{"compound": "RuPtNiAl3", "space_group": "P4mm", "method": "GGA-PBE", "computed band gap [eV]": 0.00}
{"compound": "AlB5N6", "space_group": "Amm2", "system": "at p = 1 GPa", "method": "PBE0@PBE", "computed band gap [eV]": 5.40}